compound; space group; system; method; remark; result
Co₄InO₈; F4̄3m, #216; -; BEEF-vdW; -; net magnetization 0.08 Bohr magnetons per atom
AgCu₅; P4/mmm, #123; (110)-oriented surface, 7.5 Å film; BEEF-vdW; doubtful: it includes the strain energy of another functional's geometry; specific surface energy 1.16 J m⁻²
1T-hafnium disulfide; -; Ir replacing Hf (Ir_Hf), 1 in 9; r²SCAN+rVV10; -; "total magnetization of the cell 1 μ_B; largest atomic spin magnetic moment 0.334 μ_B"
Bi₃Sb₃Se₂Te₇; P1, #1; neutral missing Bi atom (v_Bi) (next to 1 Se and 5 Te), 30-atom cell; r²SCAN+D3(BJ); -; "mean radial displacement of the defect's first coordination shell (positive outward) 0.015 Å; maximum atomic displacement in the host lattice 0.530 Å"
Ca₂PdZn₇; P4̄m2, #115; neutral Pd antisite on the Zn site (Pd_Zn) (site 1 of 5), 30-atom cell, from the pure elements; DFT (PBEsol); -; ΔEf -0.68 eV
Cs₃PS₃; R3m, #160; neutral P antisite on the S site (P_S), 28-atom cell; hybrid DFT (HSE06); -; "calculated largest energy gap near the Fermi level 1.468 eV; calculated energy of the lowest unoccupied state relative to the highest occupied state 1.468 eV; total magnetization of the cell 1 μ_B; largest atomic spin magnetic moment 0.182 μ_B"
Zr4TiC5; C2/m; -; rev-vdW-DF2; -; electronic density of states near the Fermi level (within about 0.4 eV) 0.169 states/eV per atom
Ba8IrO2; P-1; neutral O interstitial, 33-atom cell, from the pure elements; DFT (r2SCAN); -; ΔEf -4.99 eV
YIr₂P₂; P4/nmm, #129; (100)-oriented surface, 4.1 Å film; DFT (r2SCAN); -; electronic density of states near the Fermi level (within about 0.2 eV) 0.749 states/eV per atom
Ca₂LaZn₂Ga₂; R3̄m, #166; (112̄0)-oriented surface, 8.8 Å film; DFT (PBEsol); -; specific surface energy 1.05 J m⁻²
RuIr₃S₈; R3̄, #148; -; DFT (PBEsol); -; B0 189 GPa
AuAgIn₄; P4/mmm, #123; (101)-oriented surface, 7.6 Å film; DFT (r2SCAN); -; specific surface energy 0.62 J m⁻²
Hf₃Cu₄Ge₂; P6̄2m, #189; -; r²SCAN-L; -; average volume per atom 15.5 A^3/atom
KCdIrCl6; C2; -; PET-OMAD-S (machine-learned potential); -; average volume per atom 27.6 A^3/atom
ordered Ta₀.₃₇₅Nb₀.₆₂₅N; P3m1, #156; O replacing N (O_N) (site 6 of 8), 4.17% O; DFT (PBEsol); -; electronic density of states near the Fermi level (within about 0.4 eV) 0.095 states/eV per atom
Mo2SSe3; Pmc21; sheet, 1 layer; HSE06+D3; -; calculated bandgap energy 2.10 eV